| Crystal | Symmetry | System | Functional | Result |
|---|---|---|---|---|
| SnGe9Si2 | P3m1 | +2.4% biaxial strain in the (0001) plane, other dimensions held | DFT-PBEsol | E_strain 12.68 meV per atom; avg. in-plane stress (+ = tension) 3.535 GPa |
| W4Mo2Ir3Ag3 | Pm | -3% biaxial strain in the (001) plane | DFT-r2SCAN | a 4.795 angstrom; lattice parameter b 4.373 angstrom; unit cell dimension c 8.592 angstrom; ρ 16.84 g/cm^3; mean nearest-neighbor separation 2.693 angstrom; minimum first-shell distance around Ag 2.702 angstrom |